DFT results

DD-r2SCAN run on baddeleyite-type HfO2, point defect Br(O), at the O site with 3 Hf neighbors (average distance 2.08 Å), spin moment 1 μB in the 0 charge state and 0 μB in the -1 charge state (remark: the host also self-traps holes; such values missed their lab check) finished: classical (Franck-Condon) emission energy for radiative hole capture at charge -1 = 5.35 eV
RPBE//rev-vdW-DF2 run on breakup of surface-bound CCHCHCHC into adsorbed CHCHCHC and a C adatom on the (111) face of rhodium already carrying 6.0 oxygen atoms per square nanometer, periodic surface cell of 1.01 square nanometres (remark: not checked against measurements) finished: reaction energy for separately adsorbed reactants and products = 1.29 eV
ωB97M-V//ωB97X-D3(BJ) run on cleavage of the Ba(OH)–OH bond in gas-phase Ba(OH)2 (remark: not checked against measurements) finished: 0 K bond dissociation energy = 4.58 eV
r2SCAN ΔSCF on r2SCAN+rVV10 geometries run on α-cristobalite SiO2(101) with 4.9 Q³ silanols/nm², surface O atom (bonded to H and Si, and to Hf of the adsorbate; donating an H bond to Cl; 0.2 Å above the adsorbate-free surface's top heavy atom) beside the adsorbed product of the step Ta-O-H* + HfCl4 → Ta-O-HfCl3* + HCl (earlier: TaCl5 binds at O-H and loses Cl as HCl, then H2O replaces the grafted group's Cl with OH, releasing HCl (four times)), coverage 0.61 × 10¹⁴ cm⁻² (remark: its lab check passed, but had no case like this; the product may have lower forms) finished: O 1s binding energy (referenced to the vacuum level of the adsorbate-free surface, calibrated to one measured line) = 539.11 eV, binding energy offset of the oxygen 1s photoemission peak from the substrate's own peak = 1.14 eV, initial-state component of the O 1s binding energy shift with respect to the substrate line = 1.17 eV, ΔBE_final(O 1s) vs. substrate peak = -0.03 eV
DFT-r2SCAN run on Ta substitution for Si at the (112)[1-10] symmetric tilt GB in C11b-type MoSi2, substituting for Si on the boundary plane, one solute atom per 0.82 nm² (remark: not checked against measurements; the solute relaxes over 1 Å off that site) finished: E_seg relative to a substitutional site in bulk MoSi2 (negative if bound) = -2.15 eV
DFT-r2SCAN run on Ru50Ti50 (amorphous), spin-restricted (remark: not checked against measurements; a learned potential made the glass; rough, from one cell) finished: bulk modulus = 200 GPa
r2SCAN ΔSCF run on InGaZnO4 (amorphous, quench rate = 270 K/ps), O atom (of a hydroxyl; neighbours In at 2.16 Å (which has 6 O), In at 2.25 Å (6 O), Zn at 2.26 Å (5 O), Zn at 2.45 Å (5 O); H at 0.969 Å; 0.97 Å from the defect) at interstitial H (charge +1; as a hydroxyl; nearest metals In at 2.5 Å, Zn at 2.5 Å, Zn at 2.7 Å, Zn at 2.7 Å and In at 2.7 Å) (remark: a learned potential made the glass; without the cell's charged background, about 0.2 eV higher per unit of positive charge) finished: EB(O 1s) − ⟨EB(O 1s, defect-free film)⟩ = 1.45 eV
transition-state theory on r2SCAN+rVV10 run on organosilicate glass (SiCOH) with one methyl group to three Si (modelled as Si30C10O55H30), one HCl molecule (remark: not checked against measurements; the glass is a bond-switching model; uncertain by an order of magnitude or more; a real film may be far more permeable; in some cells one of the path's saddles is unconfirmed, so the barrier may be too low, or the top is approximate, as no saddle converged, or what the saddle joins is unconfirmed, or a lower path may be missing) finished: log10 P (P in mol m⁻¹ s⁻¹ Pa⁻¹, dilute gas, 200 °C, median of 5 cells) = -20.0, log10 P (P in mol m⁻¹ s⁻¹ Pa⁻¹, dilute gas, 400 °C, median of 5 cells) = -18.5
LAK on r2SCAN geometries run on a-InGaZnO (In:Ga:Zn = 3:1:2), O atom (bonded to 2 In and 1 Zn at 1.94 to 2.06 Å), no defects, quench #1 (remark: such values missed their lab check; a learned potential made the glass) finished: ¹⁷O NMR quadrupolar coupling parameter C_Q = 4.27 MHz
r2SCAN ΔSCF on r2SCAN+rVV10 geometries run on clean RuAl(110) surface, surface Ru atom (bonded to 6 Al and 4 Ru, and to 2 C of the adsorbate; 0.2 Å above the adsorbate-free surface's top heavy atom) beside intact adsorbed tricarbonyl(2,3-dimethylbutadiene)ruthenium, coverage 1.00 × 10¹⁴ cm⁻² (remark: its lab check passed, but had no case like this; its calibration, in a metal, may not carry over; at best metastable, as a reacted form is lower) finished: Ru 3d5/2 core-level binding energy (CLBE, Fermi-level reference, aligned to one measured peak) = 279.24 eV
RPBE//r2SCAN+rVV10 run on clean Mo(110), reaction BuNH2 → C4H10N* + H* (by C-H scission; BuNH2 = butylamine), 1.12 nm² periodic slab model (remark: not checked against measurements) finished: ΔE, separated reactants → adsorbed products = -0.25 eV
r2SCAN with HSE06 band edges run on ordered Hf0.5Zr0.5O2 (No. 4), point defect W(Zr), chemically ordered alloy finished: ZPL (h⁺ capture at q = +1) = 3.05 eV, dFC (hole capture, initial charge state +1) = 0.89 eV, mean phonon energy ħω for hole capture at q = +1 = 74 meV, lower-bound Huang-Rhys factor for capture of a hole by the defect with charge +1 = 11.9, ΔEb (classical, nonradiative hole capture, q = +1) = 1.32 eV, emission linewidth at 300 K for hole capture by the +1 charge state = 0.64 eV
LAK on r2SCAN geometries run on amorphous In-Ga-Zn oxide (In:Ga:Zn = 5:1:3), In atom (bonded to 5 O at 2.13 to 2.19 Å), defect-free, quenched sample 1 (remark: such values missed their lab check, which had only other elements; a learned potential made the glass; the sign means little, as η is near 1) finished: ¹¹⁵In C_Q = 156 MHz
PBE0-D3(BJ)//ωB97X-D3(BJ) run on WHF2⁺ formation from gas-phase WH2F2 (e⁻ + WH2F2 → WHF2⁺ + H + 2e⁻) (remark: not checked against measurements; a ground state's spin is unsure) finished: reaction threshold energy from thermochemistry at 0 K = 11.10 eV
DFT-r2SCAN run on an N vacancy near the interface of Al2O3 on GaN(0001), 6.1 Å into the GaN from interface 2, the N face, (000-1), of GaN against Al2O3, at a site bonded to 4 Ga (remark: one site in one model; a metastable level in HSE06; not converged with the cell's size; the same calculation in HSE06 missed its lab check) finished: ε(+3/+2) − E_VBM, GaN = 0.20 eV
DFT-HSE06 run on V_O–H complex near the a-Al2O3/bixbyite In2O3(001) interface, at a depth of 0.0 Å from interface 1 in bixbyite In2O3 (remark: one site in one model; the passivant doesn't stay bonded at the defect; a nearby site is lower; a lower state of another sort isn't counted; this method missed its lab check) finished: EV-referenced ε(+3/+1) of bixbyite In2O3 = 2.00 eV
PBEsol + non-self-consistent spin-orbit coupling on rescaled r2SCAN geometries run on WSi2 (No. 139), free-standing 0.59 nm thick (101) film, 6-atomic-layer slab, both surfaces Si-terminated, unrelaxed spacing of 0.99 Å to the subsurface W layer, T = 300 K, transport along [010] (remark: not checked against measurements) finished: ballistic conductance per unit width G/W = 6.40 G₀/nm, Sharvin conductance per unit area = 0.835 ×10¹⁵ S/m², ballistic conductance per unit area normalised by its bulk value = 6.36, conductivity normalised by its bulk value at the same constant τ = 3.23
HSE06 on r2SCAN geometries run on a-InGaZnO (In:Ga:Zn = 1:1:4), Zn atom (bonded to 5 O at 1.98 to 2.25 Å), no defects, quench #1 (remark: such values missed their lab check; a learned potential made the glass) finished: electric quadrupole interaction constant C_Q(⁶⁷Zn) = -13.3 MHz
RPBE//rev-vdW-DF2 run on the reaction N(CH3)3* → CH3N(CH2)CH3* + H* on Cu(111) (remark: the reactant is unbound in this method, so this means little) finished: activation energy from the adsorbed reactant = 0.98 eV
transition-state theory on r2SCAN+rVV10 run on β-Si3N4(0001) (surface groups per nm²: 6.0 Si-H, 6.0 NH), reaction Si-H* + RuO4 → Si-(RuO4·H)*, 1.50 nm² supercell, gas pressure 10 Pa (remark: this method missed its lab check on sticking probabilities; an electron probably moves on adsorption) finished: Arrhenius activation energy at 250 °C, relative to the adsorbed state = 0.33 eV, log10 of the prefactor of the reaction from the adsorbed state in s⁻¹ at 250 °C = 12.2, log10 of the forward rate constant from the adsorbed state (s⁻¹) at 250 °C = 9.1
rev-vdW-DF2//r2SCAN+rVV10 run on clean W(110), HfI4 adsorbed on a full inhibitor layer of ethanol (bound by EtOH → C2H5O* + ½ H2; 6.7 per nm²), less one molecule per cell,, 1.48 nm² periodic slab model (remark: not checked against measurements; the reference layer relaxed to a lower form) finished: non-dissociative adsorption energy (negative if bound) = -0.45 eV
scalar-relativistic CCSD(T) run on free pair of neutral oxygen and silver atoms, lowest electronic state found, relative to the separated-atom limit (remark: not checked against measurements) finished: interaction energy at a separation of 0.5 Å = 760.3 eV, interaction energy at a separation of 0.6 Å = 412.9 eV, interaction energy at a separation of 0.7 Å = 232.7 eV, interaction energy at a separation of 0.8 Å = 136.9 eV, interaction energy at a separation of 0.9 Å = 82.77 eV, interaction energy at a separation of 1 Å = 50.44 eV
rev-vdW-DF2//r2SCAN+rVV10 run on Al(111) slab, initially bare, with F surface coverage of 29.0 atoms per square nanometre, removal of one surface atom as AlF(g), in-plane supercell area: 0.83 nm2 (remark: not checked against measurements; a rebuilt layer, which a real surface needn't reach; an upper bound) finished: lowest removal energy found among the sites, with any ligands supplied by the surface = 4.17 eV
r2SCAN+rVV10 run on polar orthorhombic (Pca21) Hf0.5Zr0.5O2 with Ga on 6.25% of the cation sites and compensating vacancies on 1.56% of the O sites, polar-phase (111) in-plane lattice, ε∥ = 0%, this phase in its lowest-energy epitaxial orientation, single quasirandom Hf15Zr15Ga2O63 supercell (remark: not checked against measurements) finished: pseudocubic short-axis length = 5.028 Å, median of the three pseudocubic lattice parameters = 5.054 Å, long-axis lattice parameter of the pseudocubic cell = 5.245 Å